Calculations on the transition state in the aqueous cleavage of the Al-N bond of Al(OH)2(H2O)-NHAl(OH)2(H2O) (a cluster model of AlN) by water (3 further explicit waters, in pure water, hydrolysis; at this point: Al-N breaks) with ωB97M-V/SMD//B3LYP-D4 yield a WBI of the Al–N bond to the leaving group of 0.09, an IAO charge on the central Al atom of 1.52 e and a leaving-nitrogen IAO charge of -1.08 e.

Calculations on the first transition state in the aqueous cleavage of the Al-N bond of [Al(OH)3-NH2]⁻ (a cluster model of AlN in an alkali) by HF with H3O⁺ (3 further explicit waters, etchant at 1 mol/L, its parts already together, a path on which the metal first binds the new group; at this point: Al-F forms and 3 H transfers) with ωB97M-V/SMD//B3LYP-D4 yield a WBI of the Al–N bond to the leaving group of 0.38, an IAO charge on the central Al atom of 1.50 e, a leaving-nitrogen IAO charge of -0.81 e and a forming-bond Al–F Wiberg index of 0.15.

With ωB97M-V/SMD//B3LYP-D4, we obtain for the second TS in the aqueous Al-N bond-breaking reaction between H$_3$PO$_4$ and the Al(OH)$_2$(H$_2$O)-NHAl(OH)$_2$(H$_2$O) cluster model of AlN (3 further explicit waters, etchant at 1 mol/L, a path on which the metal first binds the new group; at this point: Al-N breaks) a WBI of the Al–N bond to the leaving group of 0.09, an IAO charge on the central Al atom of 1.55 e and a leaving-nitrogen IAO charge of -1.08 e.

Calculations on the intermediate in the aqueous cleavage of the Al-N bond of [Al(OH)3-NH2]⁻ (a cluster model of AlN in an alkali) by HF2⁻ (3 further explicit waters, etchant at 1 mol/L, a path on which the metal first binds the new group; at this point: with the bond whole and a new group other than water on the metal) with ωB97M-V/SMD//B3LYP-D4 (remark: continuum solvation is poor at so high a charge) yield a WBI of the Al–N bond to the leaving group of 0.31, an IAO charge on the central Al atom of 1.46 e, a leaving-nitrogen IAO charge of -0.80 e and a bond order (Wiberg) of the new Al–F linkage of 0.42.

With ωB97M-V/SMD//B3LYP-D4, we obtain for the second transition state in the aqueous cleavage of the Al-N bond of [Al(OH)3-NH2]⁻ (a cluster model of AlN in an alkali) by H3PO4 (3 further explicit waters, etchant at 1 mol/L, a path on which the metal first binds the new group; at this point: Al-N breaks) a WBI of the Al–N bond to the leaving group of 0.09, an IAO charge on the central Al atom of 1.48 e and a leaving-nitrogen IAO charge of -0.85 e.

Calculations on the first transition state in the aqueous cleavage of the Al-N bond of [Al(OH)3-NH2]⁻ (a cluster model of AlN in an alkali) by H2O2 (keeping its O-O bond) (3 further explicit waters, etchant at 1 mol/L, a path on which the metal first binds the new group; at this point: Al-O forms) with ωB97M-V/SMD//B3LYP-D4 yield a WBI of the Al–N bond to the leaving group of 0.38, an IAO charge on the central Al atom of 1.49 e, a leaving-nitrogen IAO charge of -0.81 e and a forming-bond Al–O Wiberg index of 0.10.

Calculations on the first intermediate in the aqueous cleavage of the Al-N bond of Al(OH)2(H2O)-NHAl(OH)2(H2O) (a cluster model of AlN) by H2O2 (keeping its O-O bond) (3 further explicit waters, etchant at 1 mol/L, a path on which the metal first binds the new group; at this point: with the bond whole and a new group other than water on the metal) with ωB97M-V/SMD//B3LYP-D4 yield a WBI of the Al–N bond to the leaving group of 0.46, an IAO charge on the central Al atom of 1.48 e and a leaving-nitrogen IAO charge of -1.05 e.